DFT results

r²SCAN+rVV10 run on NaSbI₄ (space group C2/m, no. 12) finished: shear elastic modulus = 7 GPa, modulus of elasticity = 18 GPa
DFT (r2SCAN) run on SmTiGe (space group I4/mmm, no. 139) finished: shear elastic modulus = 55 GPa, modulus of elasticity = 136 GPa
DFT (r2SCAN) run on BaMg₃TiN₄ (space group Cm, no. 8) finished: shear elastic modulus = 70 GPa, modulus of elasticity = 174 GPa
r²SCAN+U run on NiSb2O4 (space group P42/mbc) finished: shear elastic modulus = 22 GPa, modulus of elasticity = 59 GPa
DFT (r2SCAN) run on Mg₅ZnO₆ (space group C2/m, no. 12) finished: shear elastic modulus = 122 GPa, modulus of elasticity = 295 GPa
DFT (r2SCAN) run on Lu₄CoGe₈ (space group Pmm2, no. 25) finished: shear elastic modulus = 56 GPa, modulus of elasticity = 138 GPa
DFT (r2SCAN) run on Li5AlCl8 (space group Cmmm) finished: shear elastic modulus = 16 GPa, modulus of elasticity = 41 GPa
r²SCAN+rVV10 run on SrIBr₂ (space group C2/m, no. 12) finished: shear elastic modulus = 5 GPa, modulus of elasticity = 14 GPa
DFT (r2SCAN) run on cubic gadolinium oxide finished: shear elastic modulus = 59 GPa, modulus of elasticity = 155 GPa; vs experiment: shear modulus = 55 GPa (cubic, 293 K), Young's modulus = 124 GPa (cubic)
r²SCAN+rVV10 run on Li₂PdGa (space group F4̄3m, no. 216) finished: shear elastic modulus = 32 GPa, modulus of elasticity = 84 GPa
DFT (PBEsol) run on Tc₃Co (space group P6₃/mmc, no. 194) finished: shear elastic modulus = 164 GPa, modulus of elasticity = 420 GPa
r²SCAN+U run on Mg₆MnO₈ (space group Fm3̄m, no. 225) finished: shear elastic modulus = 114 GPa, modulus of elasticity = 274 GPa
DFT (r2SCAN) run on cadmium gallate (space group Imma, no. 74) finished: shear elastic modulus = 71.9 GPa, modulus of elasticity = 191 GPa
r²SCAN+U run on Ga4V2O9 (space group C2/m) finished: shear elastic modulus = 57 GPa, modulus of elasticity = 156 GPa
DFT (PBEsol) run on tetragonal Nb₄N₃ finished: shear elastic modulus = 154 GPa, modulus of elasticity = 395 GPa
DFT (r2SCAN) run on TaMnPt₆ (space group P4/mmm, no. 123) finished: shear elastic modulus = 102 GPa, modulus of elasticity = 270 GPa